Simulation summary

Sr₂MgBr₆ [No. 12] by r²SCAN+D3(BJ) -> Br-site bond length averaged over the 3 nearest neighbours 2.992 angstrom